Simulation summary

| crystal | symmetry | functional | density of states within about 0.2 eV of the Fermi level [states/eV per atom] |
|---|---|---|---|
| TiTaN | P4/nmm | r2SCAN+rVV10+SOC | 0.416 |
| LaAgInGa2 | Imm2 | MS0 | 0.280 |